Li2AuGe in F-43m; RPA on RPBE's orbitals, for r²SCAN+rVV10's lowest face; E_surf (RPA): 0.72 J/m^2
half-Heusler ZrIrAs in F-43m; RPA on RPBE's orbitals, for r²SCAN's lowest face; E_surf (RPA): 2.08 J/m^2
CNb2S MAX phase; RPA on RPBE's orbitals, for r²SCAN's lowest face; E_surf (RPA): 1.34 J/m^2
NbOZr3 in Pm-3m; RPA on RPBE's orbitals, for r²SCAN+rVV10's lowest face; E_surf (RPA): 1.92 J/m^2
Al2Ge2La in P-3m1; RPA on RPBE's orbitals, for r²SCAN+rVV10's lowest face; E_surf (RPA): 0.87 J/m^2
TcV in Pm-3m; RPA on RPBE's orbitals, for r²SCAN's lowest face; E_surf (RPA): 3.43 J/m^2
anti-K2NiF4-type Ca4OSb2; RPA on RPBE's orbitals, for r²SCAN+rVV10's lowest face; E_surf (RPA): 0.54 J/m^2
CaB6 (calcium boride) in Pm-3m; RPA on RPBE's orbitals, for r²SCAN's lowest face; E_surf (RPA): 2.22 J/m^2
GePd2 in I4/mmm; RPA on RPBE's orbitals, for r²SCAN's lowest face; E_surf (RPA): 1.21 J/m^2
RuH (ruthenium monohydride) in Fm-3m; RPA on RPBE's orbitals, for r²SCAN's lowest face; E_surf (RPA): 2.05 J/m^2
ordered InAs0.75P0.25 in Pmm2; RPA on RPBE's orbitals, for r²SCAN+rVV10's lowest face; E_surf (RPA): 0.70 J/m^2
rock-salt scandium(III) nitride in Fm-3m; RPA on RPBE's orbitals, for r²SCAN+rVV10's lowest face; E_surf (RPA): 1.54 J/m^2